First-principles data

crystal, space group, system, method, result, experiment
AlGa₃As₃Sb, P3m1, "tin atom occupying a gallium lattice site (site 3 of 3), 1 in every 12 substituted", DFT-PBE, unit cell dimension a 4.182 Å; unit-cell parameter c 13.66 Å; mean dopant-site bond length (CN = 4) 2.689 Å; relative change in volume per atom 1.857 %, -
Pt₂SSe₃, P3m1, "bromine atom occupying a selenium lattice site (site 1 of 3), 1 in every 12 substituted", PBE+D3(BJ), unit cell dimension a 3.722 Å; unit-cell parameter c 9.729 Å; mean dopant-site bond length (CN = 3) 2.647 Å; relative change in volume per atom 1.802 %, -
Sn₂CuAu, P3m1, "zinc atom occupying a copper lattice site (site 3 of 3), 1 in every 9 substituted", DFT-PBEsol, unit cell dimension a 4.247 Å; unit-cell parameter c 15.75 Å; mean dopant-site bond length (CN = 8) 2.734 Å; relative change in volume per atom 0.767 %, -
Zr₃STe₅, P3m1, -, PBE+D3(BJ), unit cell dimension a 3.834 Å; unit-cell parameter c 19.32 Å, -
Al₂NP, C222, "oxygen atom occupying a phosphorus lattice site, (110) biaxial strain ε_∥ = +0.8% (ordered-cell indexing), 1 of 8 sublattice sites", DFT-PBE, unit cell dimension a 4.786 Å; cell length b 4.993 Å; unit-cell parameter c 4.954 Å; mean dopant-site bond length (CN = 4) 2.065 Å; relative change in volume per atom -2.680 %, -
BiVLi₂O₆, R3, -, DFT-PBEsol, unit cell dimension a 5.206 Å; unit-cell parameter c 14.05 Å; crystal density 5.584 g/cm³; mean nearest-neighbour (NN) spacing 1.919 Å; Li–neighbour distance averaged over the 3 closest atoms 2.039 Å, -
ZnHg₂Be, P2₁, -, DFT-PBEsol, unit cell dimension a 4.705 Å; cell length b 4.807 Å; unit-cell parameter c 6.348 Å; crystal density 11.18 g/cm³; mean nearest-neighbour (NN) spacing 2.425 Å; lattice angle β of the conventional cell 100.3 °, -
Al₄Ba, I4/mmm, -, DFT-PBEsol, unit cell dimension a 4.517 Å; unit-cell parameter c 11.28 Å; crystal density 3.538 g/cm³; mean nearest-neighbour (NN) spacing 2.841 Å; shortest interatomic contact 2.668 Å, "a = 4.566 Å (Al4Ba type), density = 3.54 g/cm³ (X-ray density)"